{"formula": "H/Cu(111) at a coverage of 9.1 atoms/nm²", "case": "recoil ejection of CuH from the surface, 5.359 eV outward recoil normal to the surface applied to all of CuH including shared ligands, one trajectory, 9 Cu-Cu, 1 Cu-H, 2 H-Cu bonds to the surface, Cu 0.93 Å below the highest atom, A = 0.66 nm², T = 0 K", "xc": "r2SCAN molecular dynamics", "change in potential energy ΔU at t = 136.15 fs [eV]": 4.79, "change in potential energy ΔU at t = 188.49 fs [eV]": 4.94}
{"formula": "reconstructed adsorbate-free β-Si3N4(0001)", "case": "one impact of a neutral 15 eV Ar atom, incidence angle 0° from the normal, aimed 0.1 Å from the highest Si, line passing an Si (0.6 Å below the top) at 0.10 Å and an N (at the top) at 1.66 Å, 0 K, depths below the host's topmost atom, negative if above", "xc": "r2SCAN molecular dynamics", "remark": "one trajectory, not a mean", "change in potential energy ΔU at t = 68 fs [eV]": 8.65, "change in potential energy ΔU at t = 87.8 fs [eV]": 7.58, "change in potential energy ΔU at t = 106.7 fs [eV]": 4.59, "change in potential energy ΔU at t = 125.1 fs [eV]": 4.50, "change in potential energy ΔU at t = 167.2 fs [eV]": 4.49}